lone tungsten atom on a free-standing one-layer 1H-MoS₂ membrane with one vacant S column (two S atoms missing)
functional: RPBE on r2SCAN+rVV10 geometries
remark: the same calculation in r2SCAN+rVV10 missed its lab check
binding energy at the most stable site, relative to the free atom (positive = bound): 4.43 eV
energy at the top of the pass-through barrier, relative to the atom far from the sheet: -1.41 eV
ΔE_min (ref. adatom on pristine sheet): -3.12 eV
transition-state energy for passing through the sheet, relative to an adatom on the pristine sheet: -0.10 eV

α-cristobalite SiO2(101) with 4.9 single silanols per nm², C atom (in a molecule with no bond to the surface; bonded to 3 H and N; one of 6 alike) of intact adsorbed SiH(NMe2)3, coverage 0.61 per nm²
functional: PBEsol ΔSCF on r2SCAN+rVV10 geometries
remark: its lab check passed, but had no case like this
C 1s binding energy (referenced to the vacuum level of the adsorbate-free surface, calibrated to one measured line): 290.78 eV

H diffusion along the Σ9 (114)[1-10] symmetric tilt grain boundary in bcc Mo
functional: r²SCAN
remark: this method missed its lab check
[11̄0] diffusion activation energy, migration plus any defect formation: 0.27 eV
[221̄] diffusion activation energy, migration plus any defect formation: 0.99 eV
activation energy in the easiest direction minus the bulk value: 0.10 eV
difference between grain-boundary and bulk activation energies plus segregation energy (lowest-barrier direction): -0.79 eV

gas-phase ion-pair formation e⁻ + TeH(iPr) → TeH⁻ + iPr⁺ + e⁻
functional: ωB97M-V//ωB97X-D3(BJ)
remark: not checked against measurements
minimum energy thermochemically required for the reaction at 0 K: 7.28 eV

gas-phase reaction YCp2(SH) → YCp2 + SH
functional: CCSD(T)//PBE0-D3(BJ)
remark: not checked against measurements; the program warned about an electronic state
bond dissociation enthalpy at 298 K: 416.4 kJ/mol

a-Ta₂O₅ (4.7 OH/nm²), reaction Hf(NMe2)4 → HfC8H24N4(H2)* (in which the surface's O-H bond parts, with what it took from the surface in brackets; Hf(NMe2)4 = tetrakis(dimethylamido)hafnium), 1.27 nm² surface unit cell
functional: rev-vdW-DF2//r2SCAN+rVV10
remark: not checked against measurements; one patch of a glass that a learned potential made; the slab has a lower form
adsorbed-product state energy with respect to the isolated reactants: -2.77 eV

O interstitial in amorphous In-Ga-Zn-O (In:Ga:Zn = 5:1:3), at a site where it rests at charge 0 as a peroxide ion, with O bonded to In at 2.17 Å, In at 2.21 Å, and O bonded to Zn at 2.00 Å, Zn at 2.07 Å, Zn at 2.19 Å, Fermi level at the conduction band minimum, against ½O2
functional: r²SCAN
remark: a learned potential made the glass; not checked against measurements, and a related check on crystals missed; a single hole may be bound too weakly; one site in one model
formation energy in charge state -1: -0.31 eV

rock-salt MgO supercell with 8 of its 16 Mg atoms replaced by Be, most stable configuration found, fully relaxed, P1 symmetry, pseudocubic a ≤ b ≤ c
functional: PBEsol
remark: not checked against measurements; the rock-salt cell is probably only metastable; the rock-salt cell is far from its ideal form; includes local shifts around the defects
mean Mg polar displacement ⟨ua⟩: 0.033 Å
average polar displacement of Mg along b: 0.084 Å
mean polar displacement Δ_Mg along c: 0.176 Å
polarization P from ionic displacements and formal charges: 36.1 μC/cm²